DFT results

single Ir adatom on uncoated MgO(100) by r2SCAN+rVV10 (remark: this method missed its lab check on barriers; assumes that the spin changes freely along the path) => hopping diffusion barrier in the easiest direction 0.570 eV
Rh monomer on a pseudomorphic Ru monolayer supported on Rh(111) by GGA-PBEsol (remark: not checked against measurements; the added element's arrangement is assumed) => hopping diffusion barrier in the easiest direction 0.376 eV
atomic Ni on single-layer graphene (isolated adatom) by rev-vdW-DF2 (remark: the same calculation in r2SCAN+rVV10 missed its lab check on barriers) => hopping diffusion barrier in the easiest direction 0.192 eV
Co monomer on Al(111) by r2SCAN+rVV10 (remark: this method missed its lab check on barriers; functionals disagree on its spin) => hopping diffusion barrier in the easiest direction 0.118 eV
isolated Cu adatom on W(110) with 25% Pd in the top layer by GGA-PBEsol (remark: not checked against measurements; the added element's arrangement is assumed) => hopping diffusion barrier in the easiest direction 0.477 eV, barrier for exchange with a surface atom 0.648 eV
isolated Co adatom on Co-doped Mo(110) (25% substitution in the first layer) by r2SCAN+rVV10 (remark: not checked against measurements; the added element's arrangement is assumed) => hopping diffusion barrier in the easiest direction 0.675 eV, barrier for exchange with a surface atom 1.317 eV
single Co atom adsorbed on the Cu(100) surface at a biaxial tensile strain of 3% by RPBE (remark: not checked against measurements) => hopping diffusion barrier in the easiest direction 0.633 eV, barrier for exchange with a surface atom 0.426 eV
isolated Ir adatom on Ir(111) with 0.25 ML of In substituted into the surface layer by RPBE (remark: not checked against measurements; the added element's arrangement is assumed) => hopping diffusion barrier in the easiest direction 0.906 eV, barrier for exchange with a surface atom 1.053 eV
lone Ru adatom on a double pseudomorphic Cu layer supported on Ru(0001) by GGA-PBEsol (remark: not checked against measurements; the adatom is metastable, as it's lower once it enters or rearranges the surface; the added element's arrangement is assumed) => hopping diffusion barrier in the easiest direction 0.392 eV, barrier for exchange with a surface atom 0.189 eV
Nb adatom on bare TiN(111), Ti-terminated by RPBE (remark: the same calculation in r2SCAN+rVV10 missed its lab check on barriers; the program warned about an electronic state; the slab's magnetism may be an artefact) => hopping diffusion barrier in the easiest direction 0.181 eV
Mn monomer on Ag(111) by r2SCAN+rVV10 (remark: this method missed its lab check on barriers) => hopping diffusion barrier in the easiest direction 0.048 eV
Co_1 on monolayer WSe2 by rev-vdW-DF2 (remark: the same calculation in r2SCAN+rVV10 missed its lab check on barriers; assumes that the spin changes freely along the path) => hopping diffusion barrier in the easiest direction 1.075 eV
Zn_1 on monolayer MoS2 by GGA-PBEsol (remark: the same calculation in r2SCAN+rVV10 missed its lab check on barriers) => hopping diffusion barrier in the easiest direction 0.036 eV
one W adatom on a bare (010)-oriented NiSi surface (Pnma cell with its shortest axis along b) by r2SCAN+rVV10 (remark: this method missed its lab check on barriers; the thin slab distorts; the surface is metastable, as it has a lower form) => hopping diffusion barrier in the easiest direction 2.406 eV
individual Au adatom on the (2×1) reconstruction of Si(100) with all dimer atoms singly Cl-terminated by rev-vdW-DF2 (remark: the same calculation in r2SCAN+rVV10 missed its lab check on barriers; it lies within the top layers, so is no ordinary adatom) => hopping diffusion barrier in the easiest direction 0.148 eV, hopping diffusion barrier in the second easiest direction 0.857 eV
Co_1 on monolayer WS2 by HSE06//r2SCAN+rVV10 (remark: the same calculation in r2SCAN+rVV10 missed its lab check on barriers) => hopping diffusion barrier in the easiest direction 0.705 eV
single Ru adatom on 1 ML pseudomorphic Ag/Pt(111) by RPBE (remark: not checked against measurements; the added element's arrangement is assumed) => hopping diffusion barrier in the easiest direction 0.029 eV
single Co adatom on monolayer h-BN by HSE06//r2SCAN+rVV10 (remark: the same calculation in r2SCAN+rVV10 missed its lab check on barriers) => hopping diffusion barrier in the easiest direction 0.022 eV
a single Co adatom on Ta(110) by GGA-PBEsol (remark: the same calculation in r2SCAN+rVV10 missed its lab check on barriers; functionals disagree on its spin) => hopping diffusion barrier in the easiest direction 0.569 eV
single Si adatom on θ-TaN(0001), with a full layer of NH in the places of the next N by rev-vdW-DF2 (remark: the same calculation in r2SCAN+rVV10 missed its lab check on barriers; an idealized termination) => hopping diffusion barrier in the easiest direction 0.681 eV
Rh monomer on Ti(0001) by GGA-PBEsol (remark: the same calculation in r2SCAN+rVV10 missed its lab check on barriers; the program warned about an electronic state) => hopping diffusion barrier in the easiest direction 0.313 eV
a single O adatom on bare tetragonal W2N(001), of the β-Mo2N type by RPBE (remark: the same calculation in r2SCAN+rVV10 missed its lab check on barriers; the surface is metastable, as it has a lower form) => hopping diffusion barrier in the easiest direction 0.682 eV, hopping diffusion barrier in the second easiest direction 0.687 eV
single Ta adatom on uncoated AlN(10-10) by rev-vdW-DF2 (remark: the same calculation in r2SCAN+rVV10 missed its lab check on barriers; assumes that the spin changes freely along the path) => hopping diffusion barrier in the easiest direction 0.820 eV, hopping diffusion barrier in the second easiest direction 3.269 eV
single Si adatom on bare C54-TiSi2(001) by rev-vdW-DF2 (remark: the same calculation in r2SCAN+rVV10 missed its lab check on barriers; the thin slab distorts; the surface is metastable, as it has a lower form) => hopping diffusion barrier in the easiest direction 0.908 eV, hopping diffusion barrier in the second easiest direction 0.909 eV